crystal & symmetry & case & functional & remark & calculated E$_{g}$ (direct) [eV] \\
\hline
CdPbS$_{2}$ & R3m & - & GLLB-SC & - & 3.179 \\
1T-HfS$_{2}$ & - & - & GW (G0W0@LDA) & - & 2.843 \\
O$_{8}$Rb$_{3}$Ta & I$\bar{4}$2m & under uniaxial strain of +2.4% in the [100] direction & r2SCAN meta-GGA & - & 3.953 \\
MgZn2S2Se & P3m1 & at 4 GPa & HSEsol & - & 2.928 \\
Pb$_{4}$S$_{5}$Sb$_{2}$Te$_{2}$ & R$\bar{3}$m & under uniaxial strain of -2.4% in the [1$\bar{1}$00] direction & HSE06 hybrid DFT & - & 0.634 \\
Zr2Se3S & - & sheet & DFT (PBE) & - & 0.546 \\
PtS$_{4}$Ti & P2/m & under an applied pressure of 4.5 GPa & PBE+rVV10L & doubtful: the gap is so narrow that the bands may be crossed or inverted & 0.084 \\
O$_{6}$Sr$_{2}$TiZr & P4/mmm & - & HSE06 hybrid DFT & - & 3.664 \\